Simulation summary

With r²SCAN+rVV10//rev-vdW-DF2, we obtain for the reaction Al(N(CH3)2)(dmap)* → Al(N(CH3)2)* + dmap* on Al/Cu-terminated θ-CuAl2(101) (dmap: 1-dimethylamino-2-propoxide) (remark: this method puts whole depositions too far uphill) a reaction energy at infinite separation of the adsorbed species of 0.45 eV.
Calculations on diffusion of Co-site Ga via Co vacancies in α-cobalt (path: the lowest for long-range travel) with RPBE yield a barrier height for migration of 0.95 eV.
With ωB97M-V//r²SCAN+rVV10, we obtain for SiMe2(NMe2)2 adsorbed on α-cristobalite SiO2(101) with 4.9 F per nm² (adsorbed without dissociation, 0.61/nm²) (remark: not checked against measurements) an adsorption energy, defined as E(adsorbate/surface) − E(surface) − E(free adsorbate) of -0.67 eV.
With rev-vdW-DF2, we obtain for gaseous Gd(C13H28N3)3 (C13H28N3 has SMILES CC(C)N=C([N-]C(C)C)N(C(C)C)C(C)C) (from the crystal with space group P21/c, 4 formula units per primitive cell, hypothetical packing copied from the Ce analogue) a permanent electric dipole moment (μ) of 0.51 D and an average Gd–N bond length of 2.407 Å.
Calculations on oxygen vacancy in amorphous In–Zn–O (In:Zn = 1:2) with HSE06 + transition-state theory with r²SCAN prefactors (remark: a learned potential made the glass; not checked against measurements) yield a standard deviation among samples of the activation energy of the defect diffusivity D, charge +2, 100 to 400 °C of 0.15 eV.
With rev-vdW-DF2, we obtain for Al on S's site in free-standing monolayer 1T-HfS2 (remark: such values missed their lab check) an ε(2+/+) − E_v of 0.62 eV, an E_c − ε(2+/+) of 0.60 eV and an ε(+2/+1) vs. vacuum of -5.90 eV.
Calculations on the etch step F(g) → F (on the site's neighbour Si), with the surface's Si-Si parted (the first reaction of F• near the Si-Si back bond of (*Ge)(*Si)(*SiF)SiF; Ge in place of one of the site's Si neighbours) on Si(100)-2×1 with the dangling bond of every dimer atom saturated by one F (1.18 nm² supercell) with HSE06-D3(BJ)//r²SCAN+rVV10 (remark: its k-points omit Γ, so the gap may be too wide) yield a calculated electronic band gap of the thin slab prior to the step, with surface states included of 1.88 eV, a highest occupied orbital energy of the initial slab on the absolute vacuum scale of -7.10 eV, a lowest unoccupied orbital energy of the initial slab on the absolute vacuum scale of -5.21 eV and a calculated bandgap of the thin slab with surface states in the adsorbed-product configuration of 0.94 eV.
With rev-vdW-DF2, we obtain for an ordered monolayer of the phosphonic acid C11H23O3P (R-PO(OH)2 → RPO3H* + ½ H2, R = undec-10-enyl) on bare Ni(111) (3.21 molecules per nm², 1 per cell) (remark: not checked against measurements) a reaction energy per molecule relative to the uncoated surface and gas-phase molecules (negative = favorable) of -2.25 eV, an energy change per unit area on reaction of the gas with the uncoated surface (negative if energy is released) of -7.2 eV/nm² and a work function Φ of the uncoated substrate of 5.37 eV.